Calculated properties

[PBE0-D3(BJ)/SMD//B3LYP-D4] Si-Ge bond oxidation in SiGe (modeled as a Si(OH)2F-GeH3 cluster) by peracetic acid (PAA) in aqueous solution, 3 extra explicit H2O, [etchant] = 1 M, multistep oxidation pathway (remark: this method missed its lab check; ωB97M-V's barriers for Ge and SiGe are far above those from measured etch rates): Gibbs free energy barrier at 25 °C (largest rise from the reactants or any preceding minimum) = 54.6 kJ/mol, log10 k (Eyring, per bond, k in s⁻¹, 25 °C, 1 M etchant) = 3.2
[r²SCAN-D4/SMD//B3LYP-D4] Si–N bond cleavage in Si(CH3)(OH)2-NHSiH3 (a cluster model of SiCN) by aqueous F⁻ in the presence of NH4⁺, 1 M pre-complexed etchant, +3 explicit H2O, associative route (remark: this method missed its lab check; ωB97M-V's Si-N barriers are far below those from measured etch rates): Gibbs free energy barrier at 25 °C (largest rise from the reactants or any preceding minimum) = 54.5 kJ/mol, lg(k/s⁻¹) per bond from Eyring theory at 25 °C and c(preassociated etchant) = 1 mol/L = 3.2
[ωB97M-V/SMD//B3LYP-D4] Ge–Si bond cleavage in GeH(OH)2-SiH3 (a cluster model of SiGe) by aqueous F⁻ in the presence of NH4⁺, 1 M pre-complexed etchant, +3 explicit H2O, associative route (remark: this method missed its lab check; ωB97M-V's barriers for Ge and SiGe are far above those from measured etch rates): Gibbs free energy barrier at 25 °C (largest rise from the reactants or any preceding minimum) = 137.4 kJ/mol, lg(k/s⁻¹) per bond from Eyring theory at 25 °C and c(preassociated etchant) = 1 mol/L = -11.3
[ωB97M-V/SMD//B3LYP-D4] wet-etch step in which aqueous F⁻ breaks the Si-N bond of the SiCN cluster model Si(OH)3-N(CH3)SiH3, 1 M etchant, 3 more waters treated explicitly, associative channel (remark: this method missed its lab check; ωB97M-V's Si-N barriers are far below those from measured etch rates): Gibbs free energy barrier at 25 °C (largest rise from the reactants or any preceding minimum) = 61.6 kJ/mol, log10 k (Eyring, per bond, k in s⁻¹, 25 °C, 1 M etchant) = 2.0, log k2 (Eyring, per bond, k2 in M⁻¹ s⁻¹, 25 °C, infinite dilution) = 2.0
[ωB97M-V/C-PCM//B3LYP-D4] breaking of the Si-Si bond in SiH2(NH2)-SiH3 by HF in water (silicon-rich nitride modelled as a cluster), 1 M etchant, 3 more waters treated explicitly, associative channel (remark: this method missed its lab check; probably overstates the barrier, as another protonated group would leave first): Gibbs free energy barrier at 25 °C (largest rise from the reactants or any preceding minimum) = 87.9 kJ/mol, log10 k (Eyring, per bond, k in s⁻¹, 25 °C, 1 M etchant) = -2.6
[r²SCAN-D4/SMD//B3LYP-D4] aqueous cleavage of the Si-N bond of the silicon oxynitride cluster model Si(OSiH3)2(NH2)-NHSiH3 by HF2⁻ with NH4⁺, 1 M pre-complexed etchant, +3 explicit H2O, associative route (remark: this method missed its lab check; probably overstates the barrier, as another protonated group would leave first; ωB97M-V's Si-N barriers are far below those from measured etch rates): Gibbs free energy barrier at 25 °C (largest rise from the reactants or any preceding minimum) = 35.3 kJ/mol, lg(k/s⁻¹) per bond from Eyring theory at 25 °C and c(preassociated etchant) = 1 mol/L = 6.6
[ωB97M-V/C-PCM//B3LYP-D4] aqueous oxidation of the Si-Si bond of SiF3-SiF3 (a cluster model of silicon) by peracetic acid, 3 extra explicit H2O, [etchant] = 1 M, multistep oxidation pathway (remark: this method missed its lab check): Gibbs free energy barrier at 25 °C (largest rise from the reactants or any preceding minimum, including off-path minima) = 18.3 kJ/mol, log10 k (Eyring, per bond, k in s⁻¹, 25 °C, 1 M etchant) = 9.6
[LC-ωPBE-D3(BJ)/SMD//B3LYP-D4] SiF3-N(SiH3)2 + HF reaction in water (Si–N bond breaking, silicon nitride cluster model), 1 M etchant, 2 more waters treated explicitly, associative channel (remark: this method missed its lab check; ωB97M-V's Si-N barriers are far below those from measured etch rates): Gibbs free energy barrier at 25 °C (largest rise from the reactants or any preceding minimum) = 35.1 kJ/mol, log10 k (Eyring, per bond, k in s⁻¹, 25 °C, 1 M etchant) = 6.6
[ωB97M-V/SMD//B3LYP-D4] reaction of H2SO4 with Hf(OH)3–OHf(OH)3 (model compound for HfO2) that cleaves the Hf–O linkage in aqueous solution, 3 additional H2O treated explicitly, pre-associated etchant at 1 mol dm⁻³, initial addition of the new group to the metal as an alternative to the lowest route found (remark: this method missed its lab check; the metal has fewer neighbors than in many solids, so may react far more easily than its film; the metal may hold too few waters; ωB97M-V's barriers on metals are below measured ones; forms with a further bridge, which can be much lower, were left out): Gibbs free energy barrier at 25 °C (largest rise from the reactants or any preceding minimum) = 61.8 kJ/mol
[ωB97M-V/SMD//B3LYP-D4] the aqueous oxidation of the Ge-Si bond of Ge(OH)2-Si on an edge of a ten-atom cage cut from silicon and capped with H, as on a (100) face, with Si elsewhere (a cluster model of SiGe) by peracetic acid, 3 further explicit waters, etchant at 1 mol/L, multistep oxidation (remark: this method missed its lab check; ωB97M-V's barriers for Ge and SiGe are far above those from measured etch rates): Gibbs free energy barrier at 25 °C (largest rise from the reactants or any preceding minimum) = 92.0 kJ/mol, log10 k (Eyring, per bond, k in s⁻¹, 25 °C, 1 M etchant) = -3.3, log k2 (Eyring, per bond, k2 in M⁻¹ s⁻¹, 25 °C, infinite dilution) = -3.3
[PBE0-D3(BJ)/SMD//B3LYP-D4] aqueous Al–P oxidation reaction between Br2 and the Al(OH)2(H2O)–PH2 molecular cluster model of AlP, 3 extra explicit H2O, [etchant] = 1 M, multistep oxidation pathway (remark: this method missed its lab check; rough, as its top isn't a saddle; the metal has fewer neighbors than in many solids, so may react far more easily than its film; the metal may hold too few waters; ωB97M-V's barriers on metals are below measured ones): Gibbs free energy barrier at 25 °C (largest rise from the reactants or any preceding minimum) = 0.0 kJ/mol, log10 k (Eyring, per bond, k in s⁻¹, 25 °C, 1 M etchant) = 12.8
[ωB97M-V/SMD//B3LYP-D4] splitting of Si(CH3)(OH)2-NHSiH3 (model cluster for SiCN) at its Si–N bond by aqueous HF with two etchant molecules taking part, 1 M pre-complexed etchant, +3 explicit H2O, associative route (remark: this method missed its lab check; ωB97M-V's Si-N barriers are far below those from measured etch rates): Gibbs free energy barrier at 25 °C (largest rise from the reactants or any preceding minimum) = 38.9 kJ/mol, lg(k/s⁻¹) per bond from Eyring theory at 25 °C and c(preassociated etchant) = 1 mol/L = 6.0
[r²SCAN-D4/SMD//B3LYP-D4] aqueous cleavage of the Si-O bond of SiF-O at a corner of the cube Si8O12, whose other corners bear H (a cluster model of SiO2) by water, pure water, 3 explicit water molecules added, associative alternative to the lowest pathway identified (remark: this method missed its lab check): Gibbs free energy barrier at 25 °C (largest rise from the reactants or any preceding minimum) = 57.8 kJ/mol
[DLPNO-CCSD(T)/CBS//B3LYP-D4 plus ωB97M-V/SMD solvation] aqueous cleavage of the Si-O bond of Si(OH)F2-OH by two HF, 1 M pre-complexed etchant, +3 explicit H2O, associative route (remark: this method missed its lab check): Gibbs free energy barrier at 25 °C (largest rise from the reactants or any preceding minimum) = 49.9 kJ/mol, lg(k/s⁻¹) per bond from Eyring theory at 25 °C and c(preassociated etchant) = 1 mol/L = 4.0
[PBE0-D3(BJ)/SMD//B3LYP-D4] aqueous-phase reaction of HF with SiH(SiH3)2-SiH3 (Si cluster model) that breaks the Si-Si bond, 1 M etchant, 4 more waters treated explicitly, associative channel (remark: this method missed its lab check): Gibbs free energy barrier at 25 °C (largest rise from the reactants or any preceding minimum) = 127.6 kJ/mol, log10 k (Eyring, per bond, k in s⁻¹, 25 °C, 1 M etchant) = -9.6
[ωB97M-V/SMD//B3LYP-D4] the aqueous cleavage of the Si-Si bond of SiF3-SiF3 (a cluster model of silicon) by HF, 3 further explicit waters, etchant at 1 mol/L, an alternative to the lowest path found, associative path (remark: this method missed its lab check; rough, as a constrained structure stands in for a saddle): Gibbs free energy barrier at 25 °C (largest rise from the reactants or any preceding minimum) = 65.5 kJ/mol
[DLPNO-CCSD(T)/CBS//B3LYP-D4 plus ωB97M-V/SMD solvation] Si(SiH3)3-H + F⁻ (aqueous Si-H cleavage, Si cluster model), with 1 more explicit water and 1 M etchant, adduct-forming associative path (remark: this method missed its lab check; with so few waters the barrier may be far off): Gibbs free energy barrier at 25 °C (largest rise from the reactants or any preceding minimum) = 78.8 kJ/mol, log10 k (Eyring, per bond, k in s⁻¹, 25 °C, 1 M etchant) = -1.0
[ωB97M-V/SMD//B3LYP-D4] oxidation of the Si–Ge bond in the SiGe cluster model SiH2(GeH3)-GeH3 by HO2⁻ in water, no further explicit waters, etchant at 1 mol/L, an alternative to the lowest path found, multistep oxidation (remark: this method missed its lab check; rough, as a constrained structure stands in for a saddle; with so few waters the barrier may be far off; ωB97M-V's barriers for Ge and SiGe are far above those from measured etch rates): Gibbs free energy barrier at 25 °C (largest rise from the reactants or any preceding minimum) = 45.0 kJ/mol
[PBE0-D3(BJ)/SMD//B3LYP-D4] the aqueous cleavage of the In-P bond of In(OH)2(H2O)-PH2 (a cluster model of InP) by acid hydrolysis with H3O⁺, 3 further explicit waters, etchant at 1 mol/L, hydrolysis (remark: this method missed its lab check; the metal has fewer neighbors than in many solids, so may react far more easily than its film; the metal may hold too few waters; ωB97M-V's barriers on metals are below measured ones): Gibbs free energy barrier at 25 °C (largest rise from the reactants or any preceding minimum) = 76.5 kJ/mol, log10 k (Eyring, per bond, k in s⁻¹, 25 °C, 1 M etchant) = -0.6
[r²SCAN-D4/SMD//B3LYP-D4] the aqueous cleavage of the Ge-N bond of GeF3-NHGe(OH)3 (a cluster model of the oxidised surface of a nitride of Ge) by F⁻, 3 further explicit waters, etchant at 1 mol/L, associative path (remark: this method missed its lab check): Gibbs free energy barrier at 25 °C (largest rise from the reactants or any preceding minimum) = 49.8 kJ/mol, log10 k (Eyring, per bond, k in s⁻¹, 25 °C, 1 M etchant) = 4.1
[ωB97M-V/C-PCM//B3LYP-D4] reaction of HCl with AlCl2(H2O)–SbH2 (model compound for AlSb) that cleaves the Al–Sb linkage in aqueous solution, 3 more waters included explicitly, 1 mol dm⁻³ etchant with its components already associated, proceeds directly with no adduct (remark: this method missed its lab check; the metal has fewer neighbors than in many solids, so may react far more easily than its film; the metal may hold too few waters; ωB97M-V's barriers on metals are below measured ones): Gibbs free energy barrier at 25 °C (largest rise from the reactants or any preceding minimum) = 57.9 kJ/mol, lg(k/s⁻¹) per bond from Eyring theory at 25 °C and c(preassociated etchant) = 1 mol/L = 2.7
[LC-ωPBE-D3(BJ)/SMD//B3LYP-D4] Ge–N bond cleavage in GeF3-NHGe(OH)3 (a cluster model of an oxidized germanium nitride surface) by HF2⁻ in aqueous solution, 1 M etchant, 3 more waters treated explicitly, associative channel (remark: this method missed its lab check): Gibbs free energy barrier at 25 °C (largest rise from the reactants or any preceding minimum) = 51.0 kJ/mol, log10 k (Eyring, per bond, k in s⁻¹, 25 °C, 1 M etchant) = 3.9
[PBE0-D3(BJ)/SMD//B3LYP-D4] aqueous In–Sb oxidation reaction between H2O2 and the InCl2(H2O)–SbH2 molecular cluster model of InSb, microsolvated by 3 additional H2O, etchant at 1 M, multistep oxidative route, not the lowest identified (remark: this method missed its lab check; the vibrations don't confirm a saddle; the metal has fewer neighbors than in many solids, so may react far more easily than its film; the metal may hold too few waters; ωB97M-V's barriers on metals are below measured ones): Gibbs free energy barrier at 25 °C (largest rise from the reactants or any preceding minimum) = 92.4 kJ/mol
[ωB97M-V/SMD//B3LYP-D4] reaction in water in which HO2⁻ retains its O–O bond while cleaving the Zr–O bond of a Zr(OH)3-OZr(OH)3 cluster used to model ZrO2, 3 added explicit waters, c(etchant) = 1 mol/L, via initial addition of the new group to the metal (remark: this method missed its lab check; the metal has fewer neighbors than in many solids, so may react far more easily than its film; the metal may hold too few waters; ωB97M-V's barriers on metals are below measured ones; forms with a further bridge, which can be much lower, were left out): Gibbs free energy barrier at 25 °C (largest rise from the reactants or any preceding minimum) = 42.8 kJ/mol, log10 k (Eyring, per bond, k in s⁻¹, 25 °C, 1 M etchant) = 5.3
[PBE0-D3(BJ)/SMD//B3LYP-D4] aqueous-phase scission of the silicon–oxygen bond in Si(OSiH3)F2-OSiH3 (a molecular model for SiO2) by the OH⁻ ion, 1 M etchant, 4 more waters treated explicitly, associative channel (remark: this method missed its lab check): Gibbs free energy barrier at 25 °C (largest rise from the reactants or any preceding minimum) = 59.2 kJ/mol, log10 k (Eyring, per bond, k in s⁻¹, 25 °C, 1 M etchant) = 2.4
[r²SCAN-D4/SMD//B3LYP-D4] reaction of H3PO4 with Si(OH)F2–OSiH3 (model compound for SiO2) that cleaves the Si–O linkage in aqueous solution, 1 M etchant, 2 more waters treated explicitly, associative channel (remark: this method missed its lab check): Gibbs free energy barrier at 25 °C (largest rise from the reactants or any preceding minimum) = 41.9 kJ/mol, log10 k (Eyring, per bond, k in s⁻¹, 25 °C, 1 M etchant) = 5.4
[ωB97M-V/SMD//B3LYP-D4] corner-site Si(OH)-Si bond of a Si10 cluster model of H-terminated Si(111), oxidized in water by a H2O2 + HCl mixture, 3 extra waters included explicitly, relative to the preassociated etchant at 1 M, multistep oxidation path (remark: this method missed its lab check): Gibbs free energy barrier at 25 °C (largest rise from the reactants or any preceding minimum) = 113.0 kJ/mol, lg(k/s⁻¹) per bond from Eyring theory at 25 °C and c(preassociated etchant) = 1 mol/L = -7.0
[r²SCAN-D4/SMD//B3LYP-D4] ClO⁻-mediated Ge–Ge bond oxidation of the Ge model cluster Ge(GeH3)2(OH)–GeH3 in water, microsolvated by 3 additional H2O, etchant at 1 M, multistep oxidative route, not the lowest identified (remark: this method missed its lab check; rough, as a constrained structure stands in for a saddle; only the oxidant's O transfer was searched, and its Cl transfer may be much faster; ωB97M-V's barriers for Ge and SiGe are far above those from measured etch rates): Gibbs free energy barrier at 25 °C (largest rise from the reactants or any preceding minimum) = 56.6 kJ/mol
[ωB97M-V/C-PCM//B3LYP-D4] reaction of HBr with Zn(OH)(H2O)2–SH (model compound for ZnS) that cleaves the Zn–S linkage in aqueous solution, 3 more waters included explicitly, 1 mol dm⁻³ etchant with its components already associated, proceeds directly with no adduct (remark: this method missed its lab check; the metal has fewer neighbors than in many solids, so may react far more easily than its film; the metal may hold too few waters; ωB97M-V's barriers on metals are below measured ones): Gibbs free energy barrier at 25 °C (largest rise from the reactants or any preceding minimum, including off-path minima) = 53.4 kJ/mol, lg(k/s⁻¹) per bond from Eyring theory at 25 °C and c(preassociated etchant) = 1 mol/L = 3.4
[PBE0-D3(BJ)/SMD//B3LYP-D4] the aqueous cleavage of the Si-O bond of Si(CH2CH2CF3)(CH3)2-OSiH3 (a cluster model of a silylated oxide or low-k film) by F⁻, 3 further explicit waters, etchant at 1 mol/L, associative path (remark: this method missed its lab check): Gibbs free energy barrier at 25 °C (largest rise from the reactants or any preceding minimum) = 96.3 kJ/mol, log10 k (Eyring, per bond, k in s⁻¹, 25 °C, 1 M etchant) = -4.1
[LC-ωPBE-D3(BJ)/SMD//B3LYP-D4] Si–Si oxidation by HO2⁻(aq) in silicon modeled as the SiH(SiH3)2-SiH3 cluster, 4 extra explicit H2O, [etchant] = 1 M, multistep oxidation pathway (remark: this method missed its lab check): Gibbs free energy barrier at 25 °C (largest rise from the reactants or any preceding minimum) = 80.7 kJ/mol, log10 k (Eyring, per bond, k in s⁻¹, 25 °C, 1 M etchant) = -1.3
[LC-ωPBE-D3(BJ)/SMD//B3LYP-D4] reaction of H3PO4 with SnF3–OSn(OH)3 (model compound for SnO2) that cleaves the Sn–O linkage in aqueous solution, 3 additional explicit water molecules, 1 M etchant, alternative to the lowest pathway found, incoming group binds to the metal first (remark: this method missed its lab check; rough, as a constrained structure stands in for a saddle; the metal has fewer neighbors than in many solids, so may react far more easily than its film; the metal may hold too few waters; ωB97M-V's barriers on metals are below measured ones; forms with a further bridge, which can be much lower, were left out): Gibbs free energy barrier at 25 °C (largest rise from the reactants or any preceding minimum) = 71.1 kJ/mol